CCSD(T)//ωB97X-D3(BJ) run on the gas-phase ion-pair formation e⁻ + ReO2(OMe) → ReO2⁻ + OCH3⁺ (rearranged) + e⁻ (remark: not checked against measurements; some of this molecule's thresholds have a large triples correction) finished: thermochemical threshold energy at 0 K = 9.56 eV
CCSD(T)//ωB97X-D3(BJ) run on gas-phase dissociative electron attachment e⁻ + MeNHNH2 → CH3NHNH + H⁻, parent molecule: methylhydrazine (remark: not checked against measurements) finished: thermochemical threshold energy at 0 K = 2.71 eV
B2GP-PLYP-D3(BJ)//ωB97X-D3(BJ) run on gas-phase ion-pair formation e⁻ + AlCl2(OMe) → AlCl(OMe)⁺ + Cl⁻ + e⁻ (remark: not checked against measurements) finished: thermochemical threshold energy at 0 K = 8.73 eV
PBE0-D3(BJ)//ωB97X-D3(BJ) run on the gas-phase dissociative electron attachment e⁻ + WFCl5 → WCl5⁻ + F (remark: not checked against measurements) finished: thermochemical threshold energy at 0 K = 0.42 eV
B2GP-PLYP-D3(BJ)//ωB97X-D3(BJ) run on gas-phase negative ion formation via e⁻ + NiCl2 → NiCl⁻ + Cl (remark: not checked against measurements; a ground state's spin is unsure) finished: thermochemical threshold energy at 0 K = 2.61 eV
CCSD(T)//ωB97X-D3(BJ) run on BF(NH3) + F⁻ channel of DEA to gaseous BF2(NH3) (remark: not checked against measurements; a ligand is only loosely held, with no true bond) finished: thermochemical threshold energy at 0 K = 2.09 eV
r2SCAN-D4//ωB97X-D3(BJ) run on gas-phase ion-pair formation e⁻ + Ir(CO)(PMe3) → Ir(CO)⁻ + PMe3⁺ + e⁻ (remark: not checked against measurements; includes a large, rough spin-orbit shift) finished: thermochemical threshold energy at 0 K = 8.65 eV
r2SCAN-D4//ωB97X-D3(BJ) run on gas-phase negative ion formation via e⁻ + ZrCl3(OCH2CF3) → ZrCl2(OCH2CF3)⁻ + Cl (remark: not checked against measurements) finished: thermochemical threshold energy at 0 K = 4.03 eV
r2SCAN-D4//ωB97X-D3(BJ) run on the gas-phase dissociative electron attachment e⁻ + Ir(acac)(C2H4) → Ir(C2H4)⁻ + acac, acac: acetylacetonato (remark: not checked against measurements; a ground state's spin is unsure) finished: thermochemical threshold energy at 0 K = 3.06 eV
r2SCAN-D4//ωB97X-D3(BJ) run on GeF3 + I⁻ channel of DEA to gaseous GeF3I (remark: not checked against measurements) finished: thermochemical threshold energy at 0 K = -0.32 eV
r2SCAN-D4//ωB97X-D3(BJ) run on e + Ni(CO)2 → CO + Ni(CO)+ + 2e (dissociative ionization, gas phase) (remark: not checked against measurements) finished: thermochemical threshold energy at 0 K = 10.33 eV
CCSD(T)//ωB97X-D3(BJ) run on gas-phase reaction e + CCl4 → CCl3 + Cl⁺ + 2e finished: thermochemical threshold energy at 0 K = 15.80 eV
r2SCAN-D4//ωB97X-D3(BJ) run on e + Ni(CO)3(OH2) → H2O + Ni(CO)3+ + 2e (dissociative ionization, gas phase) (remark: not checked against measurements; the double hybrid and the other functionals disagree) finished: thermochemical threshold energy at 0 K = 9.01 eV
ωB97M-V//ωB97X-D3(BJ) run on gas-phase dissociative ionization e⁻ + TeH(OSiMe3) → Te(OSiMe3)⁺ + H + 2 e⁻ (remark: not checked against measurements) finished: thermochemical threshold energy at 0 K = 10.49 eV
PBE0-D3(BJ)//ωB97X-D3(BJ) run on gas-phase dissociative ionization e⁻ + InMe(SMe) → In(SMe)⁺ + CH3 + 2 e⁻ (remark: not checked against measurements) finished: thermochemical threshold energy at 0 K = 8.69 eV
ωB97M-V//ωB97X-D3(BJ) run on e + InH2(OH) → OH + InH2+ + 2e (dissociative ionization, gas phase) (remark: not checked against measurements) finished: thermochemical threshold energy at 0 K = 10.59 eV
r2SCAN-D4//ωB97X-D3(BJ) run on gas-phase dissociative ionization e⁻ + SnMeEt → SnMe + C2H5⁺ + 2 e⁻ (remark: not checked against measurements) finished: thermochemical threshold energy at 0 K = 10.22 eV
B2GP-PLYP-D3(BJ)//ωB97X-D3(BJ) run on dissociative ionization of gaseous Co(NO) by electron impact yielding Co⁺ + NO + 2 e⁻ (remark: not checked against measurements; a ground state's spin is unsure; lacks the spin-orbit correction) finished: thermochemical threshold energy at 0 K = 7.97 eV
CCSD(T)//ωB97X-D3(BJ) run on the gas-phase ion-pair formation e⁻ + Si(vinyl)Cl2 → Si(vinyl)Cl⁺ + Cl⁻ + e⁻ (remark: not checked against measurements) finished: thermochemical threshold energy at 0 K = 8.24 eV
B2GP-PLYP-D3(BJ)//ωB97X-D3(BJ) run on AlH⁻ + OH channel of dissociative attachment to AlH(OH) in the gas phase (remark: not checked against measurements) finished: thermochemical threshold energy at 0 K = 3.95 eV
CCSD(T)//ωB97X-D3(BJ) run on gas-phase ion-pair dissociation e⁻ + WOCl4 → WCl4⁺ + O⁻ + e⁻ (remark: not checked against measurements; some of this molecule's thresholds have a large triples correction) finished: thermochemical threshold energy at 0 K = 12.93 eV
CCSD(T)//ωB97X-D3(BJ) run on the gas-phase dissociative electron attachment e⁻ + AuMe(CO) → Au(CO)⁻ + CH3 (remark: not checked against measurements) finished: thermochemical threshold energy at 0 K = 1.66 eV
ωB97M-V//ωB97X-D3(BJ) run on gas-phase reaction e + GeH2(OH)2 → GeH(OH)2 + H⁺ + 2e (remark: not checked against measurements) finished: thermochemical threshold energy at 0 K = 16.92 eV
r2SCAN-D4//ωB97X-D3(BJ) run on dissociative ionization of gaseous PtF by electron impact to form Pt⁺ + F + 2 e⁻ (remark: not checked against measurements; includes a large, rough spin-orbit shift) finished: thermochemical threshold energy at 0 K = 12.79 eV
PBE0-D3(BJ)//ωB97X-D3(BJ) run on the gas-phase ion-pair formation e⁻ + Se(NH2) → Se⁺ + NH2⁻ + e⁻ (remark: not checked against measurements) finished: thermochemical threshold energy at 0 K = 11.98 eV
r2SCAN-D4//ωB97X-D3(BJ) run on the gas-phase dissociative ionization e⁻ + SiH3CH2SiH2Me → SiH2Me⁺ + CH2SiH3 + 2 e⁻, parent molecule: 1,3-disilabutane (remark: not checked against measurements) finished: thermochemical threshold energy at 0 K = 10.99 eV
PBE0-D3(BJ)//ωB97X-D3(BJ) run on gas-phase negative ion formation via e⁻ + SiHClI → SiClI⁻ + H (remark: not checked against measurements) finished: thermochemical threshold energy at 0 K = 0.50 eV
ωB97M-V//ωB97X-D3(BJ) run on the gas-phase ion-pair formation e⁻ + RuClBr3 → RuClBr2⁺ + Br⁻ + e⁻ (remark: not checked against measurements; a ground state's spin is unsure) finished: thermochemical threshold energy at 0 K = 8.04 eV
ωB97M-V//ωB97X-D3(BJ) run on gas-phase ion-pair formation e⁻ + CuEt → Cu⁻ + C2H5⁺ + e⁻ (remark: not checked against measurements) finished: thermochemical threshold energy at 0 K = 9.10 eV
PBE0-D3(BJ)//ωB97X-D3(BJ) run on e + W(CO)4(PF3) → PF3 + W(CO)4+ + 2e (dissociative ionization, gas phase) (remark: not checked against measurements) finished: thermochemical threshold energy at 0 K = 10.06 eV
B2GP-PLYP-D3(BJ)//ωB97X-D3(BJ) run on gas-phase DI channel e⁻ + SiHF2Cl → 2e⁻ + SiF2Cl⁺ + H (remark: not checked against measurements) finished: thermochemical threshold energy at 0 K = 12.59 eV
r2SCAN-D4//ωB97X-D3(BJ) run on e + SiOF(OH) → OH + SiOF+ + 2e (dissociative ionization, gas phase) (remark: not checked against measurements) finished: thermochemical threshold energy at 0 K = 15.33 eV